WC in #187, interstitial gallium diffusion | r²SCAN | net Bader charge of the Ga atom in the transition state: 0.21 e | local magnetic moment on Ga in the transition state: 0 μ_B | relaxation volume at the saddle point: 15.9 Å³ | closest Ga-C contact in the saddle-point configuration: 2.00 Å | closest Ga-W contact in the saddle-point configuration: 2.25 Å
(100) surface of Si₀.₅Ge₀.₅ in the 2×1 reconstruction with one Cl at each end of every dimer, etch step (*Si)SiCl3 + HCl(g) → *SiH + SiCl4(g) (HCl breaking the last Si-Si back bond; once the site has reacted with 2 HCl), at the Si that starts bonded to Cl at 2.04, Cl at 2.04, Cl at 2.04 and Si at 2.38 Å, whose 2.38 Å bond breaks, 1.22 nm² cell | r²SCAN+rVV10 (remark: includes the strain of a crowded layer; one random arrangement of the alloy) | change in outward dipole moment per cell from the initial surface to the transition state: 0.04 e Å | Hirshfeld partial charge on the reacting chlorine in the transition state: -0.10 e | Hirshfeld partial charge on the reacting hydrogen in the transition state: -0.02 e
aqueous hydrolysis of the Si–N bond in the silicon nitride cluster model Si(NH₂)₃–N(SiH₃)₂, assisted by acetic acid, 3 further explicit waters, etchant at 1 mol/L, associative path | LC-ωPBE-D3(BJ)/SMD//B3LYP-D4 (remark: this method missed its lab check) | relative Gibbs energy of the pre-reactive complex (25 °C, separated reactants as zero): -4.5 kJ mol⁻¹ | Gibbs free energy of the first intermediate (adduct) relative to the separated reactants at 25 °C: -3.8 kJ mol⁻¹ | second-intermediate free energy referenced to the free reactants (adduct, 25 °C): -5.8 kJ mol⁻¹ | ΔG‡ for H transfer via TS3 measured from the separated reactants at 25 °C: 5.3 kJ mol⁻¹ | ΔG(separated reactants → adduct IM3) at 25 °C: -0.4 kJ mol⁻¹ | Gibbs free energy of the fourth transition state (Si-N bond cleavage) relative to the separated reactants at 25 °C: 4.1 kJ mol⁻¹
clean AlN(101̄0) slab, N atom (in C2H6N; bonded to 2 C, and to Al of the surface) of reacted W(NtBu)2(NMe2)2 (split into C10H24N3W (on Al and N) and C2H6N (on Al)), coverage 0.59 per nm² | PBEsol ΔSCF on r²SCAN+rVV10 geometries (remark: not checked against measurements; other products may be lower) | N 1s binding energy shift with respect to N bonded to 2 C and W in gas-phase BTBMW: -0.87 eV
the Σ43 (335)[1-10] symmetric tilt grain boundary in fcc Cu, pulled along its normal at 0 K with the lateral lattice held, 44-site bicrystal 2.5 Å across at its narrowest with boundaries 12 Å apart, 450 eV cutoff, strain counted from the clean bicrystal's length, tension positive | RPBE (remark: the cell's two boundaries interact) | σ_n at ε = 0%: -0.4 GPa | σ_n at ε = 3%: 3.9 GPa | σ_n at ε = 6%: 7.0 GPa | σ_n at ε = 9%: 9.5 GPa | σ_n at ε = 12%: 11.5 GPa | σ_n at ε = 15%: 13.1 GPa
single Cr adatom on the Re(0001) surface | GGA-PBEsol (remark: the same calculation in r2SCAN+rVV10 missed its lab check on barriers; functionals disagree on its spin) | lowest-barrier direction's hop activation energy: 0.159 eV
corundum (Al₂O₃), vacancy–carbon complex (Va_O–C_Al), net spin 0 μB at charge +1 and 1 μB at charge 0, in a metastable form at charge 0 | DD-r²SCAN (remark: one charge is never the lowest (negative U); such values missed their lab check) | emission FWHM at 0 K for electron capture in charge state +1: 0.85 eV | full width at half maximum of the emission band at 0 K for hole capture at charge 0: 0.87 eV
a-In-Ga-Sn-O (In:Ga:Sn = 4:1:1) containing an H_i defect, 155-atom sample no. 4 | HISS + transition-state theory with r²SCAN prefactors (remark: a learned potential made the glass; the activation energy is too high, to judge by measurements on In-Ga-Zn oxides) | activation energy for defect diffusion (charge +1, 100–400 °C): 1.68 eV | log10 of the pre-exponential factor of the diffusion coefficient in cm²/s, q = +1, from 100 to 400 °C: -1.0